At the optB88-vdW level, the (001) facet of SnCa2 in Pnma (14.4 Å thick layer) shows an electron work function of 3.26 eV.